{"formula": "[Hf(C6H5O7)(OH)(H2O)3] in aqueous solution", "case": "distorted capped trigonal prismatic, singlet, ligand bound by 1 alcohol O and 2 carboxyl O, protonated at carboxyl O; ligand, in any protonation state: citrate", "xc": "ωB97M-V/SMD//B3LYP-D4 with no outer waters", "Wiberg bond order from Hf to the ligand's alcohol O": 0.62, "lowest Wiberg bond index (WBI) among the Hf–carboxyl O bonds": 0.42, "Hf–O(ligand carboxyl) Wiberg bond order (max.)": 0.56, "Wiberg index W_Hf–OH": 0.81, "minimum hafnium–water Wiberg bond index": 0.36, "largest Hf–water Wiberg bond order": 0.37}
{"formula": "aqueous [Hf(C2H5O2)(OH)3(H2O)]", "case": "distorted octahedral, singlet, ligand bound by 1 alcohol O and 1 alcohol OH, protonated at coordinated alcohol O; ligand, in any protonation state: ethylene glycol", "xc": "ωB97M-V/SMD//B3LYP-D4 with no outer waters", "Wiberg bond order from Hf to the ligand's alcohol O": 0.71, "Wiberg bond order from Hf to the ligand's alcohol OH": 0.29, "lowest Hf–OH Wiberg bond index": 0.77, "highest Wiberg bond index (WBI) between Hf and a hydroxide ligand": 0.82, "Hf–OH₂ bond order (Wiberg)": 0.27}